{"formula": "NbZrHfN3", "sg": "P-6m2", "case": "Ti substituting for Hf (Ti_{Hf}), site fraction 1/8", "xc": "DFT-HSE06", "substitutional energy [eV]": 0.08}
{"formula": "Pb3S2Se", "sg": "P4/mmm", "case": "Sb substituting for Pb (Sb_{Pb}) (next to 5 S and 1 Se), site fraction 1/12", "xc": "DFT-r2SCAN", "remark": "doubtful", "substitutional energy [eV]": 1.47}
{"formula": "Sc2Se2Te", "sg": "Immm", "case": "Sb substituting for Te (Sb_{Te}), site fraction 1/9", "xc": "r2SCAN+rVV10", "substitutional energy [eV]": 1.79}
{"formula": "Nb4VO12", "sg": "P1", "case": "Ti substituting for Nb (Ti_{Nb}) (site 2 of 4), site fraction 1/8", "xc": "MS-B86bl", "remark": "doubtful: it includes the strain energy of another functional's geometry", "substitutional energy [eV]": -0.21}
{"formula": "La2PtAl6Si4", "sg": "R-3m", "case": "Sn substituting for Si (site 1 of 2), 1 in 16", "xc": "r2SCAN+SOC", "remark": "doubtful: it includes the strain energy of another functional's geometry", "substitutional energy [eV]": 0.56}
{"formula": "Pt4TaY2Ge3", "sg": "C222", "case": "Au substituting for Pt (Au_{Pt}) (site 3 of 3), site fraction 1/12", "xc": "vdW-DF-cx", "remark": "doubtful: it includes the strain energy of another functional's geometry", "substitutional energy [eV]": 1.44}
{"formula": "barium silicide (BaSi2)", "sg": "P4_332", "case": "Cs substituting for Ba (Cs_{Ba}), site fraction 1/16", "xc": "optB88-vdW", "remark": "doubtful: it includes the strain energy of another functional's geometry", "substitutional energy [eV]": 1.91}
{"formula": "Nb4BaO6", "sg": "P4/mmm", "case": "B substituting for O (B_{O}) (6-fold site), site fraction 1/24", "xc": "r2SCAN+D3(BJ)", "substitutional energy [eV]": 7.18}
{"formula": "NiCo3Si8", "sg": "P4/mmm", "case": "Fe substituting for Co (Fe_{Co}) (site 1 of 2), site fraction 1/12", "xc": "MS-B86bl", "remark": "doubtful: it includes the strain energy of another functional's geometry", "substitutional energy [eV]": 0.70}
{"formula": "TlKTe2", "sg": "I4/mcm", "case": "I substituting for Te (I_{Te}), site fraction 1/16", "xc": "optPBE-vdW", "remark": "doubtful: it includes the strain energy of another functional's geometry", "substitutional energy [eV]": -1.21}
{"formula": "TaTi3C2", "sg": "P6_3/mmc", "case": "N substituting for C (N_{C}), site fraction 1/16", "xc": "DFT-r2SCAN", "substitutional energy [eV]": -2.18}
{"formula": "YRu2Ga2B", "sg": "P4/mmm", "case": "Mn substituting for Ru, 1 in 8", "xc": "DFT-PBEsol", "substitutional energy [eV]": 0.57}
{"formula": "Ni4PdTi", "sg": "F-43m", "case": "Fe substituting for Pd (Fe_{Pd}), site fraction 1/4", "xc": "DFT-r2SCAN", "substitutional energy [eV]": 0.39}
{"formula": "Al3Ga2BN6", "sg": "R3", "case": "Fe substituting for Ga (Fe_{Ga}) (site 2 of 2), site fraction 1/8", "xc": "DFT-PBEsol", "substitutional energy [eV]": 2.17}
{"formula": "Zn6Co6Mg", "sg": "C2/m", "case": "Rh substituting for Co (Rh_{Co}) (site 1 of 2), site fraction 1/12", "xc": "SevenNet-l3i5 (machine-learned potential)", "substitutional energy [eV]": -0.43}
{"formula": "γ-titanium monoaluminide", "sg": "P4/mmm", "case": "Ag substituting for Ti (Ag_{Ti}), site fraction 1/16", "xc": "DFT (LDA)", "remark": "doubtful: it includes the strain energy of another functional's geometry", "substitutional energy [eV]": 0.94}
{"formula": "Nb6WIr", "sg": "Amm2", "case": "Sn substituting for Nb (site 1 of 4), 1 in 24", "xc": "OFR2", "remark": "doubtful: it includes the strain energy of another functional's geometry", "substitutional energy [eV]": 0.57}
{"formula": "SnAlGa5", "sg": "P4/mmm", "case": "Pb substituting for Sn (Pb_{Sn}), site fraction 1/4", "xc": "DFT-r2SCAN", "substitutional energy [eV]": -0.01}
{"formula": "BiCa2SbO6", "sg": "R-3", "case": "Sn substituting for Sb (Sn_{Sb}), site fraction 1/4", "xc": "DFT-PBEsol", "substitutional energy [eV]": 0.82}
{"formula": "B2 PdCu", "sg": "Pm-3m", "case": "Ge substituting for Cu, 1 in 16", "xc": "DFT-HSE06", "substitutional energy [eV]": -2.41}
{"formula": "Ag5Zr", "sg": "P4/mmm", "case": "Mg substituting for Ag (Mg_{Ag}) (site 3 of 3), site fraction 1/20", "xc": "DFT-r2SCAN", "substitutional energy [eV]": -0.16}
{"formula": "Al2ZnNi3", "sg": "P4/mmm", "case": "Pb substituting for Al (Pb_{Al}), site fraction 1/8", "xc": "DFT-HSE06", "substitutional energy [eV]": 2.80}
{"formula": "Sn3Ag5Au3Pd", "sg": "P3m1", "case": "Pt substituting for Pd (Pt_{Pd}), site fraction 1/4", "xc": "DFT-HSE06", "substitutional energy [eV]": 0.24}
{"formula": "Pd2Ge", "sg": "P31m", "case": "Bi substituting for Ge (site 1 of 2), 1 in 9", "xc": "PET-OMat-S (machine-learned potential)", "substitutional energy [eV]": 1.75}
{"formula": "CdBeMg2S4", "sg": "R3m", "case": "Ag substituting for Cd (Ag_{Cd}) (site 1 of 2), site fraction 1/6", "xc": "DFT-r2SCAN", "substitutional energy [eV]": 2.09}
{"formula": "TiS", "sg": "P63/mmc", "case": "Au substituting for Ti, 1 in 18", "xc": "r2SCAN+SOC", "substitutional energy [eV]": 4.07}
{"formula": "Zr4C2SbAs", "sg": "P-6m2", "case": "Pb substituting for As (Pb_{As}), site fraction 1/4", "xc": "PET-OMAD-S (machine-learned potential)", "substitutional energy [eV]": 2.38}
{"formula": "Au3Ca4Sb", "sg": "I4/mmm", "case": "Ag substituting for Au (Ag_{Au}) (14-fold site), site fraction 1/12", "xc": "SevenNet-0 (machine-learned potential)", "substitutional energy [eV]": 0.79}
{"formula": "Nb5Se4", "sg": "I4/m", "case": "vanadium substituting for Nb (7-fold site), site fraction 1/15", "xc": "DFT-r2SCAN", "substitutional energy [eV]": 0.34}
{"formula": "In2SeS", "sg": "P3m1", "case": "Te substituting for Se (site 2 of 3), 1 in 9", "xc": "rVV10", "substitutional energy [eV]": 0.53}
{"formula": "Ta5S8", "case": "W substituting for Ta (site 1 of 3) in a sheet, 1 in 10", "xc": "DFT-r2SCAN", "substitutional energy [eV]": 1.46}
{"formula": "Al2CuRu", "sg": "Fm-3m", "case": "Ge substituting for Al (Ge_{Al}), site fraction 1/16", "xc": "SOGGA", "substitutional energy [eV]": 0.97}